K2PbIn2O6 (C2/m, no. 12) | r2SCAN meta-GGA | electronic permittivity by r2SCAN: 3.60
Cu2MgSiS4 (I-42m, no. 121) | r2SCAN meta-GGA | electronic permittivity by r2SCAN: 6.08
BaCa2MgSi2O8 (P-3, no. 147) | r2SCAN meta-GGA | electronic permittivity by r2SCAN: 3.14
BaAg2SnS4 (I222, no. 23) | r2SCAN meta-GGA | electronic permittivity by r2SCAN: 5.96
CsHg2I5 (P21/m, no. 11) | r2SCAN meta-GGA | electronic permittivity by r2SCAN: 4.66
MgHgS2 (P-4m2, no. 115) | r2SCAN meta-GGA | electronic permittivity by r2SCAN: 5.64
MgCd2Te3 (Cc, no. 9) | r2SCAN meta-GGA | electronic permittivity by r2SCAN: 6.44
Cu2B2Se3S (C2) | r2SCAN meta-GGA | electronic permittivity by r2SCAN: 8.62
Ba2BiNbO6 (R-3, no. 148) | r2SCAN meta-GGA | electronic permittivity by r2SCAN: 5.47
CdAlSbTe (R3m, no. 160) | r2SCAN meta-GGA | electronic permittivity by r2SCAN: 9.05
Mg2Ti3O8 (P63mc) | r2SCAN meta-GGA | electronic permittivity by r2SCAN: 4.58
Ba4BiAsO (I4mm, no. 107) | r2SCAN meta-GGA | electronic permittivity by r2SCAN: 8.12
scheelite-type SrMoO4 (I41/a) | r2SCAN meta-GGA | electronic permittivity by r2SCAN: 3.45
OsAl2 (I4/mmm) | r2SCAN meta-GGA | electronic permittivity by r2SCAN: 15.39
MgCdZn2S4 (I-42m, no. 121) | r2SCAN meta-GGA | electronic permittivity by r2SCAN: 4.97
Ruddlesden–Popper Sr3Sn2O7 (Cmc21, no. 36) | r2SCAN meta-GGA | electronic permittivity by r2SCAN: 3.76